DFT results

When a stack of nitrided SiO2 on Si0.75Ge0.25(110) strained to Si (the stack's interface 1) is calculated with HISS (remark: one small model of the interface; the same calculation in HSE06 missed its lab check), the hole barrier from Si$_{0.75}$Ge$_{0.25}$ into amorphous SiO$_2$ (VBM of Si$_{0.75}$Ge$_{0.25}$ minus VBM of amorphous SiO$_2$) is 4.26 eV and the conduction band minimum of amorphous SiO$_2$ relative to the Si$_{0.75}$Ge$_{0.25}$ conduction band minimum is 3.13 eV. When a stack of HfO2/SiO2 on Si(110) (interface 1, the upper (110) face of Si against SiO2) is calculated with TASK (remark: one small model of the interface; the same calculation in HSE06 missed its lab check), the VBM difference, Si minus amorphous SiO$_2$ is 3.36 eV and the conduction band offset (CBO) of amorphous SiO$_2$ relative to Si, positive if the amorphous SiO$_2$ CBM is higher is 4.13 eV. When a stack of SiO2 on the polar faces of 4H-SiC (model 4) (interface 2, the C face, (000-1), of 4H-SiC against SiO2) is calculated with HISS (remark: one small model of the interface; the same calculation in HSE06 missed its lab check), the valence band offset (VBM of 4H-SiC less that of amorphous SiO2) is 2.85 eV and the conduction band offset (CBM of amorphous SiO2 less that of 4H-SiC) is 2.01 eV. When monolayer MoS2 on a polar monolayer of CuGaP2Se6 (2×2 on 1×1 cells, the polar layer strained to fit, the polar layer's dipole away from MoS2, which lies on its side without the Cu) is calculated with rev-vdW-DF2 with spin-orbit coupling (remark: not checked against measurements), the VB offset (positive when the MoS$_2$ edge lies above the polar layer's) is -0.233 eV, the energy of the highest MoS$_2$ valence state with respect to the vacuum underneath the polar layer is -5.689 eV, the conduction-band offset (CBO) of MoS$_2$ with respect to the polar layer is 0.620 eV and the conduction band minimum of MoS$_2$ relative to the vacuum level below the polar layer is -4.008 eV. We ran TASK on a stack of pseudomorphic Ge on Si0.25Ge0.75(001) (the stack's interface 2) (remark: the same calculation in HSE06 missed its lab check) and found that its valence band offset (VBM of Ge less that of Si0.25Ge0.75) is 0.22 eV. We ran HSE on In$_{0.5}$Al$_{0.5}$As coherently strained to In$_{0.5}$Ga$_{0.5}$As(001) (the stack's interface 2) (remark: the alloy is an ordered stand-in; this method missed its lab check) and found that its valence band offset (VBM of In0.5Ga0.5As less that of In0.5Al0.5As) is 0.22 eV. When a stack of SiO2 on Si0.5Ge0.5(001) strained to Si (the stack's interface 1) is calculated with r²SCAN (remark: one small model of the interface; the alloy is an ordered stand-in; the same calculation in HSE06 missed its lab check), the hole barrier from Si$_{0.5}$Ge$_{0.5}$ into amorphous SiO$_2$ (VBM of Si$_{0.5}$Ge$_{0.5}$ minus VBM of amorphous SiO$_2$) is 3.38 eV and the conduction band minimum of amorphous SiO$_2$ relative to the Si$_{0.5}$Ge$_{0.5}$ conduction band minimum is 2.57 eV.